At the r2SCAN-D4//ωB97X-D3(BJ) level, the gas-phase dissociative ionization e⁻ + 1,3-C4H6 → CH2CHCCH2 + H⁺ + 2 e⁻ (parent molecule: 1,3-butadiene) shows a thermochemical threshold energy at 0 K of 17.54 eV. At the r2SCAN-D4//ωB97X-D3(BJ) level, the gas-phase dissociative ionization e⁻ + ZnHPh → ZnPh⁺ + H + 2 e⁻ (remark: not checked against measurements) shows a thermochemical threshold energy at 0 K of 10.46 eV. According to r2SCAN-D4//ωB97X-D3(BJ), the gas-phase ion-pair formation e⁻ + AlMe3(thf) → AlMe3⁻ + THF⁺ + e⁻ (thf: tetrahydrofuran) (remark: not checked against measurements) has a thermochemical threshold energy at 0 K of 9.83 eV. At the CCSD(T)//ωB97X-D3(BJ) level, the reaction RuH(CO)2(g) + e⁻ → Ru(CO)2⁻(g) + H(g) (remark: not checked against measurements) shows a thermochemical threshold energy at 0 K of 1.22 eV. At the ωB97M-V//ωB97X-D3(BJ) level, As–Br bond scission on electron attachment to gas-phase AsBr giving As⁻ and neutral Br (remark: not checked against measurements) shows a thermochemical threshold energy at 0 K of 1.77 eV. At the CCSD(T)//ωB97X-D3(BJ) level, the gas-phase dissociative ionization e⁻ + AlMe2(NH2) → AlMe2 + NH2⁺ + 2 e⁻ (remark: not checked against measurements) shows a thermochemical threshold energy at 0 K of 15.84 eV. According to ωB97M-V//ωB97X-D3(BJ), the gas-phase dissociative electron attachment e⁻ + BH2(SiMe3) → BH(SiMe3) + H⁻ (remark: not checked against measurements) has a thermochemical threshold energy at 0 K of 3.54 eV. At the B2GP-PLYP-D3(BJ)//ωB97X-D3(BJ) level, the gas-phase dissociative electron attachment e⁻ + Nb(O)Me2 → NbMe2 + O⁻ (remark: not checked against measurements) shows a thermochemical threshold energy at 0 K of 6.59 eV.